a (110)-oriented intermetallic Mg$_4$Ag$_5$Bi surface in No. 123 (d$_{slab}$ = 9.5 Å) was studied in LDA, where its density of states within about 0.2 eV of the Fermi level equals 0.323 states/eV per atom.